Simulation summary

PBEsol run on Sr2AuN [R-3m] finished: single-crystal elastic constant C33 = 90.10 GPa, single-crystal elastic constant C44 = 29.08 GPa, Poisson's ratio νH in the Hill approximation = 0.278, longitudinal sound velocity vl (polycrystalline) = 3.460 km/s, vt (polycrystal) = 1.917 km/s, Debye temperature from elastic constants = 222.6 K
PBEsol run on ZrTaP [P-62m] finished: single-crystal elastic constant C33 = 306.6 GPa, single-crystal elastic constant C44 = 129.5 GPa, Poisson's ratio νH in the Hill approximation = 0.281, longitudinal sound velocity vl (polycrystalline) = 5.681 km/s, vt (polycrystal) = 3.135 km/s, Debye temperature from elastic constants = 408.4 K